Calculations on AgPdY₂ (P4/mmm, tetragonal) (under biaxial strain of +2% in the (110) plane, other dimensions fixed) with DFT-r2SCAN yield an average nearest-neighbor distance ⟨dNN⟩ of 3.077 angstrom, a d_min(Ag–first shell) of 3.171 angstrom and a largest Ag–ligand distance in the first coordination shell of 3.668 angstrom. With DFT-r2SCAN, we obtain for ZnPtSn (F-43m) (on the lattice of MgPtSn) an average nearest-neighbor distance ⟨dNN⟩ of 2.727 angstrom and a mean distance between the zinc site and the 4 closest atoms of 2.727 angstrom. With r2SCAN+D3(BJ), we obtain for CdGeN2 (R3m) (on the lattice of ZnGeN2) an average nearest-neighbor distance ⟨dNN⟩ of 1.835 angstrom and a mean distance between the cadmium site and the 4 closest atoms of 2.063 angstrom. With rVV10, we obtain for Ge₃SSe₅ (P3m1, trigonal) (fixed Sn₃SSe₅ cell) an average nearest-neighbor distance ⟨dNN⟩ of 2.696 angstrom and a mean distance between the germanium site and the 6 closest atoms of 2.702 angstrom. Calculations on Cu5ZnSe (P4/mmm) (on the lattice of Ni5ZnSe) with DFT-r2SCAN yield an average nearest-neighbor distance ⟨dNN⟩ of 2.417 angstrom and an average first-shell bond length around the Cu site of 2.476 angstrom. Calculations on FeMn₃Ti₂ (R3̄m, rhombohedral) (fixed Sc₂Mn₃Fe cell) with DFT-PBEsol yield an average nearest-neighbor distance ⟨dNN⟩ of 2.536 angstrom and a mean distance between the titanium site and the 16 closest atoms of 2.872 angstrom. Calculations on AgSr₂As (Fm3̄m, cubic) (fixed Ba₂AgAs cell) with DFT-r2SCAN yield an average nearest-neighbor distance ⟨dNN⟩ of 3.478 angstrom and a mean distance between the strontium site and the 8 closest atoms of 3.478 angstrom. With DFT-r2SCAN, we obtain for Cr₂La₂O₃Se₂ (I4/mmm, tetragonal) (fixed La₂Cr₂O₃S₂ cell) an average nearest-neighbor distance ⟨dNN⟩ of 2.329 angstrom and a mean distance between the selenium site and the 4 closest atoms of 2.697 angstrom. With DFT-r2SCAN, we obtain for gamma-magnesium orthosilicate (under biaxial strain of +3% in the (110) plane, other dimensions fixed) an average nearest-neighbor distance ⟨dNN⟩ of 1.803 angstrom, a d_min(Si–first shell) of 1.681 angstrom and a largest Si–ligand distance in the first coordination shell of 1.685 angstrom. Calculations on Al₃CuNiPt (P3m1, trigonal) (uniaxial ε_[11̄00] = +2.4%, ε⊥ = 0) with DFT-r2SCAN yield an average nearest-neighbor distance ⟨dNN⟩ of 2.521 angstrom, a d_min(Pt–first shell) of 2.556 angstrom and a largest Pt–ligand distance in the first coordination shell of 2.634 angstrom. With DFT-r2SCAN, we obtain for hexagonal iron germanide (P6/mmm, hexagonal) (under biaxial strain of +3% in the (101̄0) plane, other dimensions fixed) an average nearest-neighbor distance ⟨dNN⟩ of 2.530 angstrom, a d_min(Ge–first shell) of 2.512 angstrom and a largest Ge–ligand distance in the first coordination shell of 2.575 angstrom. With DFT-PBEsol, we obtain for Pt₂Co₃Al (P2/m, monoclinic) (fixed FeCo₃Pt₂ cell) an average nearest-neighbor distance ⟨dNN⟩ of 2.535 angstrom and a mean distance between the aluminum site and the 12 closest atoms of 2.569 angstrom. Calculations on GeSi₂C₂Sn (P3m1, trigonal) (strained +5.4% in shear between [11̄00] and [112̄0]) with DFT-r2SCAN yield an average nearest-neighbor distance ⟨dNN⟩ of 2.038 angstrom, a d_min(Sn–first shell) of 2.149 angstrom and a largest Sn–ligand distance in the first coordination shell of 2.217 angstrom. Calculations on Rh2CuAl (P4/mmm) (on the lattice of Ni2CuAl) with DFT-r2SCAN yield an average nearest-neighbor distance ⟨dNN⟩ of 2.478 angstrom and a mean distance between the rhodium site and the 12 closest atoms of 2.516 angstrom. With DFT-r2SCAN, we obtain for CsAg2RhF6 (R-3) (+1.6% uniaxial strain along [11-20], other dimensions held) an average nearest-neighbor distance ⟨dNN⟩ of 2.163 angstrom, a d_min(Ag–first shell) of 2.348 angstrom and a largest Ag–ligand distance in the first coordination shell of 2.620 angstrom. Calculations on rubidium niobate (P4mm, tetragonal) (fixed KNbO₃ cell) with DFT-r2SCAN yield an average nearest-neighbor distance ⟨dNN⟩ of 2.096 angstrom and a mean distance between the rubidium site and the 12 closest atoms of 2.844 angstrom.